Within HSE06 on r2SCAN geometries, an In atom (neighbours O at 2.07, 2.18, 2.18, 2.20 and 2.57 Å; H at 1.92 Å; nearest metal In at 3.20 Å; 1.92 Å from the defect) at an O vacancy holding two H (charge +1; as two H on metals; the missing O was bonded to 2 In and 2 Zn; nearest metals Zn at 2.1 Å, In at 2.3 Å, In at 2.5 Å, In at 3.0 Å and Zn at 3.3 Å) in amorphous In-Zn-O with In:Zn = 2:1 (remark: a learned potential made the glass; the structure isn't a minimum in HSE06; this method's Ga and In couplings were 30 to 70% too small in two measured radicals; the isotropic part lacks core polarization; this form is never the stable one in HSE06) is found to have an a_iso(¹¹⁵In) of -145 MHz, a principal hyperfine parameter Aii of ¹¹⁵In (smallest in magnitude) of -124 MHz, a principal ¹¹⁵In hyperfine coupling constant of intermediate magnitude of -154 MHz and a principal value of A(¹¹⁵In) with the largest magnitude of -158 MHz.